Simulation summary

crystal & case & method & remark & result \\
\hline
bare (10$\bar{1}$0) β-Si$_3$N$_4$ & Cl atom (bonded to Si, and to Si of the surface) of intact adsorbed SiH2Cl2, surface coverage 0.76 nm⁻² & r2SCAN+rVV10 & at best metastable, as a reacted form is lower & Cl-Si bond distance 2.27 Å; distance from adsorbate Cl to the bonded surface Si atom 2.26 Å; vertical offset Δz from the highest non-H atom of the pre-adsorption surface 2.5 Å \\
a-Al$_2$O$_3$ (7.2 F/nm²) & Cl atom (bonded to Si; one of 2 alike) of intact adsorbed SiHCl3, surface coverage 0.90 nm⁻² & r2SCAN+rVV10 & one small patch, and a learned potential made the glass; the surface is metastable, as it has a lower form; at best metastable, as a reacted form is lower & Cl-Si bond distance 2.01 Å; vertical offset Δz from the highest non-H atom of the pre-adsorption surface 0.7 Å \\
Ir(111) surface with a 1/4 ML (2×2) oxygen overlayer in fcc hollow sites & Cl atom (bonded to Si, and to Ir of the surface) of intact adsorbed SiH3Cl, surface coverage 0.98 nm⁻² & r2SCAN+rVV10 & at best metastable, as a reacted form is lower & Cl-Si bond distance 2.11 Å; distance from adsorbate Cl to the bonded surface Ir atom 2.55 Å; vertical offset Δz from the highest non-H atom of the pre-adsorption surface 1.4 Å \\